Calculated properties

Q: What does PET-OMat-S (machine-learned potential) give for IrCo4 [I4/m]?
A: The lowest optical phonon frequency at Γ (imaginary shown as negative) is 148.8 1/cm.

Q: What does rev-vdW-DF2 give for 3R-LaCuO2 (remark: doubtful: the differences between the cells may be largely numerical noise or rounding)?
A: The lowest optical phonon frequency at Γ (imaginary shown as negative) is 106.6 1/cm.